First-principles data

r2SCAN gives tetragonal SrCa2RhIn (P4/mmm) a nearest neighbours (Rh–In) of 2.68 Å, a nearest neighbours (Ca–Rh) of 2.71 Å and a nearest neighbours (Sr–Ca) of 3.81 Å.
r2SCAN gives monoclinic K2Am3O6 (C2/m) a nearest neighbours (Am–O) of 2.27 Å and a nearest neighbours (K–O) of 2.86 Å.
r2SCAN predicts that tetragonal Ba5Pt2Ge (I4/mcm) has a nearest neighbours (Pt–Pt) of 2.82 Å, a nearest neighbours (Ba–Pt) of 3.30 Å and a nearest neighbours (Ba–Ge) of 3.57 Å.
r2SCAN predicts that Na3ThF7 (Cm) has a nearest neighbours (Na–F) of 2.23 Å and a nearest neighbours (Th–F) of 2.25 Å.
r2SCAN predicts that orthorhombic NbV2Si6 (C222) has a nearest neighbours (Si–Si) of 2.45 Å, a nearest neighbours (V–Si) of 2.49 Å and a nearest neighbours (Nb–Si) of 2.58 Å.
r²SCAN+U gives Li3V5O8 (C2/m) a nearest neighbours (V–O) of 2.03 Å and a nearest neighbours (Li–O) of 2.13 Å.
r2SCAN predicts that HfCu (P4mm) has a nearest neighbours (Cu–Cu) of 2.58 Å and a nearest neighbours (Hf–Cu) of 2.74 Å.
r²SCAN+U gives monoclinic Ba2LaPuO6 (P21/c) a nearest neighbours (Pu–O) of 2.14 Å, a nearest neighbours (La–O) of 2.39 Å and a nearest neighbours (Ba–O) of 2.68 Å.
r2SCAN predicts that monoclinic YZn3Ga2 (C2/m) has a nearest neighbours (Ga–Ga) of 2.39 Å, a nearest neighbours (Zn–Ga) of 2.45 Å and a nearest neighbours (Y–Ga) of 3.00 Å.
r2SCAN gives orthorhombic V2FeGa (Ama2) a nearest neighbours (V–V) of 2.32 Å, a nearest neighbours (V–Fe) of 2.33 Å and a nearest neighbours (Fe–Ga) of 2.59 Å.
r2SCAN predicts that BaCaFeN2 (C2/m) has a nearest neighbours (Fe–N) of 1.86 Å, a nearest neighbours (Ca–N) of 2.40 Å and a nearest neighbours (Ba–N) of 2.72 Å.
r²SCAN+rVV10 gives rhombohedral Cs3NaNp3S8 (R-3m) a nearest neighbours (Np–S) of 2.68 Å, a nearest neighbours (Na–S) of 2.88 Å and a nearest neighbours (Cs–S) of 3.44 Å.
r2SCAN predicts that CaLaPd2 (Amm2) has a nearest neighbours (Pd–Pd) of 2.87 Å, a nearest neighbours (Ca–Pd) of 3.06 Å and a nearest neighbours (La–Pd) of 3.06 Å.
r2SCAN gives tetragonal La5Cu2Sb (I4/mcm) a nearest neighbours (La–Cu) of 3.07 Å and a nearest neighbours (La–Sb) of 3.33 Å.
r²SCAN+U gives monoclinic NaLi2CrCl6 (C2/c) a nearest neighbours (Li–Cl) of 2.34 Å, a nearest neighbours (Cr–Cl) of 2.35 Å and a nearest neighbours (Na–Cl) of 2.70 Å.
r²SCAN+rVV10 gives orthorhombic K2ZrGeS5 (Cmc21) a nearest neighbours (Ge–S) of 2.11 Å, a nearest neighbours (Zr–S) of 2.32 Å and a nearest neighbours (K–S) of 3.10 Å.